Simulation summary

We ran HSE06 ΔSCF on r²SCAN+rVV10 geometries on a Zr atom (in C9H24N3Zr; bonded to 3 N, and to 3 O of the surface) of the adsorbed product of the step O-H* + Zr(NEtMe)4 → O-Zr(NEtMe)3* + HNEtMe on hydroxylated monoclinic ZrO2(001), with 7.5 bridging OH per nm² (coverage 0.93 per nm²) (remark: its lab check passed, but had no case like this; the product may have lower forms; less sure for a transition metal in a compound) and found that its core-level Zr 3d5/2 binding-energy shift (relative to the substrate's own line) is -0.98 eV.